Simulation summary

r2SCAN+D3(BJ)-ATM run on O4SnSr2 (P42/ncm, tetragonal), point defect Re_Sr, 1 of 8 replaced finished: total spin magnetic moment of the cell = 3 μ_B
SOGGA11 run on SrCoGa5 (P4/mmm), Hf substituting for Sr, 1 in 4 (remark: doubtful: it includes the strain energy of another functional's geometry) finished: substitution energy E_sub = -0.99 eV
r2SCAN-L run on S3Sc4Se (P63/mmc, hexagonal), point defect Va_Sc (q = 0) (next to 3 S and 3 Se), 48 atoms/cell finished: density of states within about 0.4 eV of the Fermi energy = 0.475 states/eV per atom
mBEEF run on C2Cr3 (R-3c, rhombohedral), point defect W_Cr, 1 of 24 replaced finished: density of states within about 0.4 eV of the Fermi energy = 0.985 states/eV per atom
LDA run on Ti6CuTe2 (P-62m) (remark: doubtful: it includes the strain energy of another functional's geometry) finished: E_f = -0.40 eV atom⁻¹
r2SCAN+SOC run on Ag4BiSb (F-43m, cubic), point defect Sn_Bi, 1 of 4 replaced (remark: doubtful: it includes the strain energy of another functional's geometry) finished: substitution energy E_sub = -0.14 eV
PBEsol+DMFT run on MgN2V (R-3m, rhombohedral) finished: largest lasting magnetic moment of any d shell in the paramagnetic regime = 0.380 μ_B, maximum short-time (τ = 0) d-shell moment = 1.661 μ_B, quasiparticle mass enhancement factor m*/mb = 1.454
r²SCAN run on AgLaSe3Sr (P21/m, monoclinic), (010) slab, 8.5 Å thick layer finished: EA = 3.03 eV
r²SCAN run on AlGa3La2Pd4 (C222, orthorhombic), point defect Cu_Pd (site 1 of 3), 1 of 12 replaced finished: unit-cell parameter a = 6.195 Å, cell parameter along the b axis = 6.235 Å, lattice constant c = 10.11 Å, mean dopant-site bond length (CN = 4) = 2.443 Å, ΔV_atom/V_atom = -0.485 %
r2SCAN+D3(BJ) run on Al4As3InP2 (Cm, monoclinic) finished: mh* (harmonic average over directions) = 0.301 m_e
r2SCAN+SOC run on AgPt3 (P-6m2, hexagonal), point defect Au_Ag, 1 of 9 replaced finished: density of states within about 0.4 eV of the Fermi energy = 0.976 states/eV per atom
LDA run on Ag2Au6Mn (C2/m, monoclinic), (001) slab, 16.4 Å thick layer (remark: doubtful: it includes the strain energy of another functional's geometry) finished: surface energy σ = 1.68 J/m²
r²SCAN run on D88 Si3Zr5, point defect Ca_Zr (8-fold site), with 10% calcium finished: density of states within about 0.4 eV of the Fermi energy = 0.532 states/eV per atom
PBEsol run on FO3PSr (P21/c, monoclinic), point defect H_F, 1 of 4 replaced finished: substitution energy E_sub = 3.58 eV
r²SCAN run on RbGeFBr2 (P21/m), In substituting for Ge, 1 in 6 finished: substitution energy E_sub = 0.10 eV
HSE06 run on GeMg4N8SiTi2 (Pm, monoclinic) finished: mean nearest-neighbour (NN) distance of silicon for a coordination number of 4 = 1.764 Å, mean nearest-neighbour (NN) distance of germanium for a coordination number of 4 = 1.862 Å